rev-vdW-DF2 run on Bi₂CdS₄ (space group R-3m) finished: hole mass (harmonic mean over directions) = 0.884 m_e